Calculated properties

Au3Bi3In2Sn [No. 156] (+1% biaxial strain in the (0001) plane) was studied in DFT (PBE), where its volume per atom equals 28 Å³ per atom.
Within DFT (PBEsol), Ga6AlN3As4 [R3m] is found to have a volume per atom of 18 Å³ per atom.